Calculated properties

1. low-density non-crystalline InGaZnO<sub>4</sub> (mass density 4.75 g/cm³), Zn atom (bonded to 4 O; 2.59 Å from the defect) at interstitial H (charge +1; as a hydroxyl; nearest metals Ga at 2.4 Å, Zn at 2.6 Å, Ga at 3.2 Å, In at 3.2 Å and Ga at 3.4 Å): HSE06 on r2SCAN geometries (remark: such values missed their lab check; a learned potential made the glass; includes a lasting rearrangement of the glass) QCC C_Q for Zn-67 16.2 MHz